r2SCAN run on Mg2MoN3 (C2/m, no. 12), H interstitial defect (H_i) finished: volume that one added H atom takes up = 3.0 Å³, change of the cell's net moment with one H atom added = 0.00 μB
r2SCAN+rVV10 run on B4AsP3 (P-43m, no. 215), H interstitial defect (H_i) finished: volume that one added H atom takes up = 7.6 Å³, change of the cell's net moment with one H atom added = 0.97 μB
r2SCAN run on MgInAlSiO6 (R3, no. 146), H interstitial defect (H_i) finished: volume that one added H atom takes up = 6.9 Å³, change of the cell's net moment with one H atom added = 0.00 μB
r2SCAN run on CuMg2O3 (C2/m, no. 12), H interstitial defect (H_i) finished: volume that one added H atom takes up = 5.5 Å³, change of the cell's net moment with one H atom added = 1 μB
r2SCAN run on NaZr2N3 (P-3m1, no. 164), H interstitial defect (H_i) finished: volume that one added H atom takes up = 0.3 Å³, change of the cell's net moment with one H atom added = 0.00 μB
r2SCAN run on molybdenum dinitride (MoN2) (P-6m2, no. 187), H interstitial defect (H_i) finished: volume that one added H atom takes up = 3.8 Å³, change of the cell's net moment with one H atom added = 0.00 μB
r2SCAN run on strontium zirconium oxide (SrZrO3) (Pnma, no. 62), H interstitial defect (H_i) finished: volume that one added H atom takes up = 5.5 Å³
r2SCAN+rVV10 run on ordered InAs0.25P0.75 (P-43m, no. 215), H interstitial defect (H_i) finished: volume that one added H atom takes up = 9.4 Å³, change of the cell's net moment with one H atom added = 0.93 μB
r2SCAN run on Lu27In7ZrN35 (R3, no. 146), H interstitial defect (H_i) finished: volume that one added H atom takes up = 2.7 Å³, change of the cell's net moment with one H atom added = 0.00 μB
r2SCAN run on Al5Ge (Cmmm, no. 65), H interstitial defect (H_i) finished: volume that one added H atom takes up = 4.9 Å³, change of the cell's net moment with one H atom added = 0.00 μB
r2SCAN+rVV10 run on ordered AlSb0.5P0.5 (I-42d, no. 122), H interstitial defect (H_i) finished: volume that one added H atom takes up = 1.7 Å³, change of the cell's net moment with one H atom added = 0.83 μB
r2SCAN run on BiInSn6Te8 (R3m), interstitial H finished: volume that one added H atom takes up = 21.3 Å³, change of the cell's net moment with one H atom added = 0.00 μB
r2SCAN run on Cd2ZnBeTe4 (I-4, no. 82), H interstitial defect (H_i) finished: volume that one added H atom takes up = 4.9 Å³, change of the cell's net moment with one H atom added = 0.00 μB
r2SCAN run on Zr2TiN4 (Fd-3m, no. 227), H interstitial defect (H_i) finished: volume that one added H atom takes up = 2.2 Å³, change of the cell's net moment with one H atom added = 0.00 μB
r2SCAN+rVV10 run on B2AsP (Pca2_1, no. 29), H interstitial defect (H_i) finished: volume that one added H atom takes up = 7.8 Å³, change of the cell's net moment with one H atom added = 0.99 μB
r2SCAN run on Zn2SnGeP4 (I-4, no. 82), H interstitial defect (H_i) finished: volume that one added H atom takes up = 12.7 Å³, change of the cell's net moment with one H atom added = 0.00 μB